Calculated properties

According to LDA on r²SCAN+rVV10 geometries, an antipolar o-HfO2 (100) film (Pbca, freestanding, 6 cation layers thick) (indexed in a 10.0 × 5.2 × 5.0 Å basis, double-sided H2O adsorption, 4 per side per 26 Å² cell) (remark: the same calculation in r2SCAN+rVV10 missed its lab check; the bare film is only metastable) has a ΔE_ads per H2O vs. the bare slab (exothermic if negative) of -1.633 eV. At the PBEsol on r²SCAN+rVV10 geometries level, an unsupported 3-cation-layer Hf0.5Zr0.5O2 (101) slab cleaved from the tetragonal P42/nmc phase (orientation referred to a 3.6 Å × 3.6 Å × 5.2 Å cell, cation planes alternately Hf and Zr, 4 surface O per 45 Å² on each face replaced with 2 F apiece) (remark: not checked against measurements; the bare film is only metastable; it may have no barrier to the lower form; only metastable) shows an E_sub per substitution of 2 F for one O on the pristine slab, using HF and producing H2O (negative when energetically favoured) of -1.289 eV.